DFT results

MgTiRh4Zn2 in P4/mmm, P4/mmm order with 33% unlike pairs / HSE06 (remark: doubtful: it includes the strain energy of another functional's geometry) / energy relative to the P4/mmm order with 100% unlike pairs: 11.55 meV/atom
GeNi4TiZn2 in P4/mmm, ordered, space group P4/mmm, 67% unlike pairs / HSE06 (remark: doubtful: it includes the strain energy of another functional's geometry) / energy relative to the P4/mmm order with 100% unlike pairs: -61.49 meV/atom